First-principles data

[HISS] InAg2, (101) film, about 8 Å thick ({610} on the underlying cubic axes), with Au for the outermost In: WF = 4.3 eV
[DFT-HSE06] Pd2MgAs, (001) film, about 8 Å thick (on the ordered crystal's own axes), with Cd for the outermost Mg: WF = 4.7 eV
[DFT-PBEsol] Cu2Mg2Ca, (010) film, about 9 Å thick (on the ordered crystal's own axes), with Cd for the outermost Mg: WF = 3.4 eV
[r²SCAN+rVV10] Sr5Ca (Pmmn), (010) surface, 12.5 Å film: WF = 2.6 eV
[r²SCAN+rVV10] Pd2Cr2C (R-3m, No. 166), (10-11) facet, 7.2 Å film (remark: doubtful: the run may have ended in a false, metastable or unconverged electronic or spin state): WF = 4.6 eV
[DFT-PBEsol] Ni2AuSn (I4/mmm), (101) surface, 8.8 Å film: WF = 4.7 eV
[DFT-PBEsol] Cu3NiCo3 (Imm2, No. 44), (010) facet, 5.2 Å film: WF = 4.8 eV
[r²SCAN+SOC] Pt2TiScCa (I-4m2, No. 119), (100) facet, 13.1 Å film: WF = 3.4 eV
[DFT-PBEsol] In5N3As2 (R-3m, No. 166), (11-20) facet, 5.2 Å film: WF = 4.1 eV
[DFT-HSE06] AgMg3Ba4 (P4/mmm, No. 123), (110) facet, 11.9 Å film: WF = 2.4 eV
[SOGGA] Ga6FeY2, (111) film, about 15 Å thick (on the ordered crystal's own axes), with Zn for the outermost Ga: WF = 3.6 eV
[DFT-HSE06] ZnMgSrGe2 (I-4m2, No. 119), (100) facet, 8.8 Å film: WF = 3.3 eV
[DFT-r2SCAN] Cu9Ag (C2/m, No. 12), (100) facet, 4.0 Å film: WF = 4.3 eV
[DFT-r2SCAN] In2AuNi, (11-20) film, about 8 Å thick, with Sn for the outermost In: WF = 4.5 eV
[DFT-HSE06] Cu2AgMg3 (P4/mmm, No. 123), (110) facet, 6.6 Å film: WF = 3.9 eV
[vdW-DF-cx] PdPtTe3S, sheet (remark: doubtful): WF = 4.3 eV